[CAM-B3LYP] ordered Ag2CdSi0.5Ge0.5S4 [Pm] (remark: doubtful: it includes the strain energy of another functional's geometry): mixing energy relative to Ag2CdSiS4 and Ag2CdGeS4 in the Pmn21 structure = 0.475 meV atom⁻¹